Calculated properties

[HSE06+SOC] MgHg2CdSe4 [I-42m]: ni(600 K) = 6.1e+14 cm^-3, ni(900 K) = 3.6e+16 cm^-3
[HSE06+SOC] Cd₄Te₃Se [No. 25]: ni(600 K) = 1.3e+14 cm^-3, ni(900 K) = 1.2e+16 cm^-3
[r²SCAN+SOC] CaAgBi [No. 186] (remark: The undoped crystal's own electrons and holes change the coefficient by 10 μV/K or more up to 10²⁰ per cm³ at 300 K, up to 10²⁰ at 600 K and up to 10²⁰ at 900 K, and the second set's often at heavier doping and lower temperature too. Those values, of which some even have their sign reversed, hang on the overlap, and on giving electrons and holes the same relaxation time. r2SCAN can close a real gap. HSE06 gives these bands no gap): ni(300 K) = 6.6e+19 cm^-3, ni(600 K) = 8.5e+19 cm^-3, ni(900 K) = 1.1e+20 cm^-3
[HSE06+SOC] Fe₃Al₂Si₃ [No. 2]: ni(600 K) = 2.6e+16 cm^-3, ni(900 K) = 1.2e+18 cm^-3
[HSE06+SOC] RuPS [P21/c]: ni(600 K) = 1.2e+15 cm^-3, ni(900 K) = 1.4e+17 cm^-3
[r²SCAN+SOC] FeB-type HfSi [Pnma] (remark: The undoped crystal's own electrons and holes change the coefficient by 10 μV/K or more up to 10²¹ per cm³ at 300 K, up to 10²¹ at 600 K and up to 10²¹ at 900 K, and the second set's often at heavier doping and lower temperature too. Those values, of which some even have their sign reversed, hang on the overlap, and on giving electrons and holes the same relaxation time. HSE06 gives these bands no gap): ni(300 K) = 5.3e+20 cm^-3, ni(600 K) = 6.2e+20 cm^-3, ni(900 K) = 7.8e+20 cm^-3
[r²SCAN+SOC] RhV₃O₉ [No. 15] (remark: The undoped crystal's own electrons and holes change the coefficient by 10 μV/K or more up to 10¹⁹ per cm³ at 900 K, and the second set's often at heavier doping and lower temperature too. Those values, of which some even have their sign reversed, hang on the gap, and on giving electrons and holes the same relaxation time. r2SCAN usually makes a gap too narrow. HSE06 gives these bands a gap of 2.19 eV): ni(600 K) = 3.8e+16 cm^-3, ni(900 K) = 1.7e+18 cm^-3
[r²SCAN+SOC] GeAsP [No. 4] (remark: The undoped crystal's own electrons and holes change the coefficient by 10 μV/K or more up to 10¹⁸ per cm³ at 900 K, and the second set's often at heavier doping and lower temperature too. Those values hang on the gap, and on giving electrons and holes the same relaxation time. r2SCAN usually makes a gap too narrow. HSE06 gives these bands a gap of 1.42 eV): ni(600 K) = 1.5e+15 cm^-3, ni(900 K) = 1.2e+17 cm^-3
[HSE06+SOC] LaYO₂ [No. 166]: ni(300 K) = 1e+20 cm^-3, ni(600 K) = 2e+20 cm^-3, ni(900 K) = 3.4e+20 cm^-3
[r²SCAN+SOC] Ag₅(PO₄)Se [No. 129] (remark: The undoped crystal's own electrons and holes change the coefficient by 10 μV/K or more up to 10¹⁸ per cm³ at 600 K and up to 10¹⁹ at 900 K, and the second set's often at heavier doping and lower temperature too. Those values hang on the gap, and on giving electrons and holes the same relaxation time. r2SCAN usually makes a gap too narrow. HSE06 gives these bands a gap of 1.34 eV): ni(600 K) = 1.4e+17 cm^-3, ni(900 K) = 1.9e+18 cm^-3
[r²SCAN+SOC] half-Heusler ScPtSb (remark: The undoped crystal's own electrons and holes change the coefficient by 10 μV/K or more up to 10¹⁸ per cm³ at 600 K and up to 10¹⁹ at 900 K, and the second set's often at heavier doping and lower temperature too. Those values hang on the gap, and on giving electrons and holes the same relaxation time. HSE06 gives these bands a gap of 0.79 eV): ni(300 K) = 4.1e+14 cm^-3, ni(600 K) = 3.7e+17 cm^-3, ni(900 K) = 4.7e+18 cm^-3
[HSE06+SOC] K₂NaInAs₂ [No. 72]: ni(900 K) = 9.7e+15 cm^-3
[r²SCAN+SOC] KCuZrS₃ [No. 63] (remark: The undoped crystal's own electrons and holes change the coefficient by 10 μV/K or more up to 10¹⁹ per cm³ at 900 K, and the second set's often at heavier doping and lower temperature too. Those values hang on the gap, and on giving electrons and holes the same relaxation time. r2SCAN usually makes a gap too narrow. HSE06 gives these bands a gap of 1.49 eV): ni(600 K) = 5.4e+16 cm^-3, ni(900 K) = 1.5e+18 cm^-3
[r²SCAN+SOC] Y₂GeNbN₅ [No. 36] (remark: The undoped crystal's own electrons and holes change the coefficient by 10 μV/K or more up to 10¹⁸ per cm³ at 600 K and up to 10¹⁹ at 900 K, and the second set's often at heavier doping and lower temperature too. Those values, of which some even have their sign reversed, hang on the gap, and on giving electrons and holes the same relaxation time. r2SCAN usually makes a gap too narrow. HSE06 gives these bands a gap of 1.09 eV): ni(300 K) = 1.6e+14 cm^-3, ni(600 K) = 1.7e+17 cm^-3, ni(900 K) = 2.5e+18 cm^-3
[r²SCAN+SOC] FeRuTe₄ [No. 10] (remark: The undoped crystal's own electrons and holes change the coefficient by 10 μV/K or more up to 10¹⁹ per cm³ at 600 K and up to 10²⁰ at 900 K, and the second set's often at heavier doping and lower temperature too. Those values hang on the gap, and on giving electrons and holes the same relaxation time. r2SCAN usually makes a gap too narrow): ni(300 K) = 1.3e+16 cm^-3, ni(600 K) = 2.1e+18 cm^-3, ni(900 K) = 1.8e+19 cm^-3
[r²SCAN+SOC] Hg₃SeS₂ [No. 36] (remark: The undoped crystal's own electrons and holes change the coefficient by 10 μV/K or more up to 10¹⁹ per cm³ at 300 K, up to 10²⁰ at 600 K and up to 10²⁰ at 900 K, and the second set's often at heavier doping and lower temperature too. Those values, of which some even have their sign reversed, hang on the gap, and on giving electrons and holes the same relaxation time. r2SCAN can close a real gap. HSE06 gives these bands a gap of 0.23 eV): ni(300 K) = 1.9e+18 cm^-3, ni(600 K) = 6.4e+18 cm^-3, ni(900 K) = 1.4e+19 cm^-3
[r²SCAN+SOC] BaAgSb [No. 194] (remark: The undoped crystal's own electrons and holes change the coefficient by 10 μV/K or more up to 10¹⁸ per cm³ at 300 K, up to 10¹⁹ at 600 K and up to 10¹⁹ at 900 K, and the second set's often at heavier doping and lower temperature too. Those values hang on the gap, and on giving electrons and holes the same relaxation time. r2SCAN usually makes a gap too narrow. HSE06 gives these bands a gap of 0.33 eV): ni(300 K) = 4.2e+17 cm^-3, ni(600 K) = 4.5e+18 cm^-3, ni(900 K) = 1.5e+19 cm^-3
[r²SCAN+SOC] tetragonal WSi2 [I4/mmm] (remark: The undoped crystal's own electrons and holes change the coefficient by 10 μV/K or more up to 10²⁰ per cm³ at 300 K, up to 10²¹ at 600 K and up to 10²¹ at 900 K, and the second set's often at heavier doping and lower temperature too. Those values, of which some even have their sign reversed, hang on the overlap, and on giving electrons and holes the same relaxation time. HSE06 gives these bands no gap): ni(300 K) = 8.9e+20 cm^-3, ni(600 K) = 9.1e+20 cm^-3, ni(900 K) = 9.4e+20 cm^-3
[r²SCAN+SOC] HoBi [No. 225] (remark: The undoped crystal's own electrons and holes change the coefficient by 10 μV/K or more up to 10²¹ per cm³ at 300 K, up to 10²¹ at 600 K and up to 10²¹ at 900 K, and the second set's often at heavier doping and lower temperature too. Those values, of which some even have their sign reversed, hang on the overlap, and on giving electrons and holes the same relaxation time. r2SCAN can close a real gap. In the DFT code and without spin-orbit coupling, HSE06 gives these bands no gap): ni(300 K) = 6.3e+20 cm^-3, ni(600 K) = 6.5e+20 cm^-3, ni(900 K) = 6.7e+20 cm^-3
[r²SCAN+SOC] Cu2GeTe3 [Imm2] (remark: The undoped crystal's own electrons and holes change the coefficient by 10 μV/K or more up to 10²¹ per cm³ at 300 K, up to 10²¹ at 600 K and up to 10²¹ at 900 K, and the second set's often at heavier doping and lower temperature too. Those values, of which some even have their sign reversed, hang on the overlap, and on giving electrons and holes the same relaxation time. r2SCAN can close a real gap): ni(300 K) = 3.2e+20 cm^-3, ni(600 K) = 3.6e+20 cm^-3, ni(900 K) = 4.3e+20 cm^-3
[r²SCAN+SOC] B₂CS [No. 122]: ni(900 K) = 3.5e+15 cm^-3
[HSE06+SOC] MgHg₂S₃ [No. 44]: ni(900 K) = 2.6e+15 cm^-3
[HSE06+SOC] ThOs₄As₁₂ [No. 204]: ni(600 K) = 1.6e+17 cm^-3, ni(900 K) = 2.6e+18 cm^-3
[HSE06+SOC] PdSi₃P₂ [No. 1]: ni(300 K) = 7.5e+15 cm^-3, ni(600 K) = 8.3e+17 cm^-3, ni(900 K) = 5.7e+18 cm^-3